DFT results

compound & symmetry & case & method & remark & result \\
\hline
β-Si3N4(0001) terminated by 6.0 NH2 and 6.0 NH per nm², after substitution of 2.0 NH2 per nm² by Br & - & periodic surface cell, 1.50 nm² in area & r2SCAN+rVV10 & - & highest occupied level of the slab's upper half (relative to vacuum) -5.26 eV; lowest unoccupied level of the slab's upper half (relative to vacuum) -0.75 eV \\
gaseous B(SMe)2 & - & name: bis(methanethiolato)boron & ωB97M-V//ωB97X-D3(BJ) & not checked against measurements & adiabatic ionization energy 6.26 eV \\
bixbyite In2O3 & - & pair made of a F-for-O substitution and a Mg-for-In substitution (FO–MgIn), charge +1, spin 1/2, on the In site with 6 O at a mean 2.18 Å, about C1 symmetry, nucleus: F with 1 Mg at 2.14 Å and 3 In at 2.23 to 2.42 Å, part of the defect, 3.02 Å from the atom with the most spin & HSE & - & net spin on the atom (in its Voronoi cell) 0.001 electrons; net p spin on the atom (in its PAW sphere) 0.001 electrons \\
Ru(0001) (clean surface) & - & reaction [C6H17N2Si]* + Ru(tmm)(CO)3 → [C6H17N2Si]Ru(tmm)(CO)2* + CO (Ru(tmm)(CO)3 = tricarbonyl(trimethylenemethane)ruthenium) at a full inhibitor layer of bis(dimethylamino)dimethylsilane (bound by SiMe2(NMe2)2 → SiC6H17N2* + ½ H2; 1.9 per nm²), surface cell area 1.57 nm², p = 10 Pa & transition-state theory on r2SCAN+rVV10 & not checked against measurements; an unconfirmed saddle; with estimated vibrations & log10 of the net rate per site in s⁻¹, ignoring competing reactions (150 °C) -17.9; log10 of the net rate per site in s⁻¹, ignoring competing reactions (250 °C) -14.7; log10 of the net rate per site in s⁻¹, ignoring competing reactions (350 °C) -12.5 \\
thermal ALD of MoSi2 on the Si-terminated (112) face of MoSi2 in its tetragonal structure (MoCl5 pulse then SiH3Cl pulse) & - & doses: 10 Pa for 2 s then 100 Pa for 10 s, with 5 s purges & a mean-field microkinetic model on rev-vdW-DF2 (worse than guessing on published processes) & this model missed its lab check; some by-products' volatility is assumed; saturation is unsure, as dense layers rebuild the surface; etching; that may be false, as this functional puts deposition too far uphill; the amount may depend on the film's assumed reach & net Mo growth per cycle (200 °C) -2.9 atoms/nm²; net Si growth per cycle (200 °C) -5.8 atoms/nm²; net Mo growth per cycle (300 °C) -5.0 atoms/nm²; net Si growth per cycle (300 °C) -10 atoms/nm²; net Mo growth per cycle (400 °C) -5.0 atoms/nm²; net Si growth per cycle (400 °C) -10 atoms/nm² \\
GeSi3 & P-4m2 & F on Ge's site, an ordered alloy & r²SCAN & - & distance from the F atom to its nearest neighbour, Si (charge +1) 1.73 Å; displacement of the F atom from the lattice site (charge +1) 1.17 Å; distance from the F atom to its nearest neighbour, Si (charge 0) 1.66 Å; displacement of the F atom from the lattice site (charge 0) 1.10 Å \\
second transition state in the aqueous cleavage of the Si-B bond of SiH2(OH)-BH3⁻ (a cluster model of boron-doped silicon) by water & - & 3 further explicit waters, in pure water, direct path with no adduct; at this point: Si-O forms and Si-B breaks & ωB97M-V/SMD//B3LYP-D4 & - & Si-B Wiberg bond order (bond to the leaving group) 0.19; intrinsic atomic orbital charge on the central Si 1.24 e; intrinsic atomic orbital charge on the leaving B -0.35 e; Si-O Wiberg bond order (forming bond) 0.15 \\
Si(100)-(2×1), with one Cl on each dimer atom & - & surface Si atom (bonded to 3 Si, and to O of the adsorbate; 1.9 Å below the adsorbate-free surface's top heavy atom; one of 2 alike) beside reacted Hf(OMe)4 (turned into C4H12Cl2HfO4 (with Cl2 from the slab, on Si)), coverage 0.85 per nm² & PBEsol ΔSCF on r2SCAN+rVV10 geometries & its lab check passed, but had no case like this; other products may be lower & core-level Si 2p3/2 binding energy (from the vacuum level of the adsorbate-free surface, calibrated to one measured line) 105.91 eV; core-level Si 2p3/2 binding-energy shift (relative to the substrate's own line) 0.90 eV \\
N on O's site in amorphous In-Ga-Zn oxide (In:Ga:Zn = 4:2:3) & - & charge +1, as N bonded to an O, with O bonded to In at 2.11 Å, and N bonded to Ga at 1.87 Å, Zn at 1.95 Å, Zn at 1.98 Å & r²SCAN & a learned potential made the glass & O-N bond length 1.487 Å; highest harmonic wavenumber of the defect's atoms, with the host held 860 cm-1; Bader charge of that O -0.87 e; Bader charge of that N -0.92 e \\
β-TiCl3 & P63/mcm & - & r2SCAN+rVV10//rev-vdW-DF2 & not checked against measurements; has imaginary modes; open d shells are described poorly without a U & harmonic enthalpy of formation at 298 K (from solid Ti and Cl2 gas at 1 bar) -1.971 eV/atom \\
a-In–Ga–Zn–O with cation ratio In:Ga:Zn = 2:1:1 & - & O atom (bonded to 1 In and 2 Ga; 2.59 Å from the defect) at interstitial H (charge -1; as H on metal; nearest metals Ga at 1.6 Å, In at 2.1 Å, Ga at 2.9 Å, Ga at 3.3 Å and Ga at 3.7 Å) & LAK on r2SCAN geometries & such values missed their lab check; a learned potential made the glass; usually not the lowest form at this charge; includes a lasting rearrangement of the glass & quadrupole coupling C_Q of ¹⁷O 4.31 MHz \\
SiCl* on Ir(111) & - & - & RPBE//rev-vdW-DF2 & the same calculation in rev-vdW-DF2 missed its lab check & formation energy (against SiH4(g), HCl(g) and H2(g)) -2.50 eV \\
bare Cu(111) slab & - & C atom (bonded to H, 2 C and Hf; one of 10 alike) of intact adsorbed HfCp2Cl2, surface concentration Γ = 1.14 nm⁻² & PBEsol ΔSCF on r2SCAN+rVV10 geometries & its lab check passed, but had no case like this & core-level C 1s binding energy (from the Fermi level, calibrated to one measured line) 284.81 eV \\
tetragonal (P42/nmc) Hf0.5Zr0.5O2 with Si on 6.25% of the cation sites & - & clamped to the polar phase's (111) plane at +2% biaxial strain, in its own lowest orientation, one quasi-random Hf15Zr15Si2O64 cell & r2SCAN+rVV10 & the tetragonal cell is distorted, and is tetragonal only on average & density 7.883 g/cm³; effective polar phonon frequency 268 cm-1 \\
elementary step AlI* → Al* + I* on the Al-terminated (110) surface of Al3Ta & - & - & harmonic transition-state theory on RPBE//rev-vdW-DF2 & the surface itself rearranges; the saddle has no imaginary mode on a rigid slab & log10 of the forward rate constant in s⁻¹ (200 °C) 11.8; log10 of the forward rate constant in s⁻¹ (300 °C) 12.0; log10 of the forward rate constant in s⁻¹ (400 °C) 12.1 \\
N2O(ads) on clean Co(0001) & - & associative (non-dissociative) adsorption at 1.19 nm⁻² & rev-vdW-DF2 & the same calculation in r2SCAN+rVV10 missed its lab check; at best metastable, as a reacted form is lower in r2SCAN+rVV10 & adsorption energy (negative if bound) -0.78 eV \\
substitutional nitrogen impurity (N_O) in amorphous In-Ga-Zn-O of composition In:Ga:Zn = 1:2:1 & - & relative to half a molecule each of N2 and O2, electron chemical potential at the CBM, O site with original nearest neighbours Ga at 1.82, 1.90 Å and In at 2.20 Å & DD-PBE0 & a learned potential made the glass; not checked against measurements, and a related check on crystals missed; one site in one model & formation energy (charge +1) 6.20 eV; formation energy (charge -1) 3.26 eV \\
*SiH3N(CH3)2 → *SiH2N(CH3)2 + *H over Mo(321) & - & - & r2SCAN+rVV10//rev-vdW-DF2 & not checked against measurements & reaction energy (each species adsorbed separately) -0.85 eV \\
CHC adlayer on Si-terminated NiSi2(111) & - & slab area 1.15 × 10⁻¹⁴ cm² per cell & RPBE//rev-vdW-DF2 & not checked against measurements & mean formation energy per adsorbate (0.9 per nm², against CH4(g) and H2(g)) 4.26 eV \\
low-density amorphous structure of InGaZnO4 at 5.53 grams per cubic centimetre & - & O atom (of a hydroxyl; neighbours Ga at 1.91 Å (which has 4 O), Zn at 2.01 Å (4 O), In at 2.41 Å (6 O); H at 0.996 Å; 1.0 Å from the defect) at interstitial H (charge +1; as a hydroxyl; nearest metals Zn at 2.4 Å, Ga at 2.5 Å, Ga at 2.5 Å, In at 2.6 Å and In at 3.0 Å), 1 eV broadening, energies calibrated against the measured ZnO peak & r2SCAN with a full core hole & not checked against measurements; a learned potential made the glass & peak cross-section of the O K-edge absorption (1st of 3 peaks) 0.82 Mb; peak cross-section of the O K-edge absorption (2nd of 3 peaks) 1.61 Mb; peak cross-section of the O K-edge absorption (3rd of 3 peaks) 0.96 Mb \\
free-standing graphene with a divacancy whose 4 rim atoms are replaced by O & - & 70-atom periodic supercell & r2SCAN+rVV10 & - & work function 3.96 eV \\
H elimination from cyclo[CH2CH2CHCHCH]* to give CpH* and H* over Si-terminated CoSi2(111) & - & - & harmonic transition-state theory on r2SCAN+rVV10//rev-vdW-DF2 & the same calculation in rev-vdW-DF2 missed its lab check on barriers & log10 of the forward rate constant in s⁻¹ (200 °C) 6.5; log10 of the forward rate constant in s⁻¹ (300 °C) 7.8; log10 of the forward rate constant in s⁻¹ (400 °C) 8.8; log10 of the backward rate constant in s⁻¹ (300 °C, per site at unit coverages) 7.9 \\
Ge & Fd-3m & interstitial Cr at the extrinsic stacking fault on (111), charge +1, relative to its lowest site in the bulk & r2SCAN (VASP) & not checked against measurements & site energy (0.5 Å from the fault's middle, beside 4 Ge) -0.039 eV; site energy (3.3 Å from the fault's middle, beside 2 Ge) 0.251 eV; site energy (3.3 Å from the fault's middle, beside 6 Ge) -0.074 eV; site energy (6.2 Å from the fault's middle, beside 4 Ge) -0.028 eV \\
the (22-43) twin boundary in WC-type WC & - & - & r²SCAN & not checked against measurements & work of separation 4.44 J/m² \\
gaseous Al(N(CH3)2)3 & - & 10 Pa partial pressure, N2 buffer gas at 100 Pa & ωB97M-V//PBE0-D3(BJ) & not checked against measurements & log10 of the equilibrium fraction of formula units that are monomers (100 °C) -7.1; log10 of the equilibrium fraction of formula units that are monomers (200 °C) -4.1; log10 of the equilibrium fraction of formula units that are monomers (300 °C) -2.1; log10 of the equilibrium fraction of formula units that are monomers (400 °C) -0.8 \\
Cu2O(100) with 5.6 bridging OH per nm² (a model of copper's native oxide), carrying the product of O-H* + Ru(PhEt)(Et-chd) → O-Ru(PhEt)(Et-chd·H)* & - & H2 adsorbed, 1.43 nm² of surface per supercell & optB88-vdW//r2SCAN+rVV10 & not checked against measurements & molecular adsorption energy (negative if bound) -0.13 eV \\
(O2)_i in a-InGaO (In:Ga = 2:1) & - & averaged over sites bordering voids & HISS & a learned potential made the glass; not checked against measurements, and a related check on crystals missed & transition level below conduction band (0/-2) 1.07 eV; transition level below conduction band (0/-1) 1.36 eV; transition level below conduction band (-1/-2) 0.78 eV \\
compacted SiO2 glass & - & one N2 molecule, lowest-energy interstitial site of one cell, centre 2.89 Å from the nearest pristine host atom, shortest contact with the host N···O 2.78 Å, static configuration & r2SCAN+rVV10 & the glass is a bond-switching model & harmonic wavenumber of the guest with the glass held still (highest mode) 2490 cm-1; harmonic wavenumber of the guest with the glass held still (2nd highest mode) 180 cm-1; harmonic wavenumber of the guest with the glass held still (3rd highest mode) 140 cm-1; harmonic wavenumber of the guest with the glass held still (4th highest mode) 120 cm-1; harmonic wavenumber of the guest with the glass held still (5th highest mode) 90 cm-1; harmonic wavenumber of the guest with the glass held still (6th highest mode) 50 cm-1 \\
aqueous conversion of [TiO(C7H3NO4)(H2O)3] (pentagonal bipyramidal, singlet, ligand bound by 2 carboxyl O and 1 ring N) to [Ti(C7H3NO4)(OH)2(H2O)] (octahedral, singlet, ligand bound by 2 carboxyl O and 1 ring N) & - & balanced by liquid water; ligand, in any protonation state: dipicolinate & r2SCAN-D4/SMD//B3LYP-D4 with no outer waters & not checked against measurements & standard Gibbs energy change at 25 °C -9.6 kJ/mol \\
an adatom of Na on free-standing monolayer InSe & - & - & HSE & a carrier spreads over the cell; such sites, shapes and spins missed their lab check & net spin moment (charge 0) 1 μB; distance from the Na atom to its nearest neighbour, Se (charge 0) 2.93 Å; height of the Na atom above the sheet's outer atomic plane (charge 0) 1.78 Å; Bader charge of the Na atom (charge 0) 0.88 e \\
gaseous [InMe2(NEt2)]2 & - & - & PBE0-D3(BJ) & - & dipole moment 0.08 D; HOMO energy -6.30 eV; calculated HOMO-LUMO gap 5.89 eV; zero-point energy 1107.4 kJ/mol; standard entropy at 298 K 739 J/(mol K); harmonic wavenumber of the strongest infrared band 713 cm-1 \\
Si-Si bond cleavage in SiH(SiH3)2-SiH3 (a cluster model of silicon) by HCl in aqueous solution & - & reactants plus 3 explicit H2O, preformed etchant complex conc. 1 M, direct non-adduct route & PBE0-D3(BJ)/SMD//B3LYP-D4 & this method missed its lab check; the change with temperature is unreliable & log10 of the Eyring rate per bond in s⁻¹ (80 °C, 1 mol/L of preassociated etchant) -9.3 \\